Computed values

a-HfO2-coated a-SiO2, regular Hf atom (as a self-trapping site) (charge -2; 2.0 Å into the amorphous HfO2 from the interface; nearest its centre are Hf at 0.0 Å, O at 2.0 Å and O at 2.1 Å) in a stack by PBEsol on HSE06 geometries (remark: atoms' shifts narrowly missed their lab check; one small model of the interface; includes a wider rearrangement of the stack) => defect-induced initial-state Hf 4f core-level shift for one atom 0.0 Å from the defect center -0.99 eV, defect-induced initial-state O 1s core-level shift for one atom 2.0 Å from the defect center -0.44 eV, initial-state O 1s BE shift due to the defect for the atom with the lower of 2 distinct values 2.1 Å from its center -0.63 eV, defect-induced ΔE_B(O 1s) (initial state, one atom 2.1 Å from the defect center, higher of 2 distinct values there) -0.50 eV, defect-induced initial-state O 1s core-level shift for one atom 2.2 Å from the defect center -0.33 eV, initial-state O 1s BE shift due to the defect for the atom with the lower of 2 distinct values 2.3 Å from its center -0.16 eV
TiN(001)/a-HfO2/TiN(001) (+5.2 O/nm²), interstitial F (2.5 Å into the amorphous HfO2 from the electrode's outer plane; nearest its centre are F at 0.0 Å, Hf at 2.1 Å and Hf at 2.1 Å) in a stack by PBEsol on r2SCAN geometries (remark: atoms' shifts narrowly missed their lab check; one small model of the interface; the stack has a lower, rebuilt form; includes a wider rearrangement of the stack; atoms move off their sites) => initial-state Hf 4f BE shift due to the defect for the atom with the lower of 2 distinct values 2.1 Å from its center -0.36 eV, defect-induced ΔE_B(Hf 4f) (initial state, one atom 2.1 Å from the defect center, higher of 2 distinct values there) 0.01 eV, defect-induced initial-state O 1s core-level shift for one atom 2.4 Å from the defect center -0.40 eV, defect-induced initial-state O 1s core-level shift for one atom 2.5 Å from the defect center -0.05 eV, defect-induced initial-state O 1s core-level shift for one atom 2.7 Å from the defect center -0.04 eV, defect-induced initial-state Ti 2p core-level shift for one atom 2.7 Å from the defect center -0.22 eV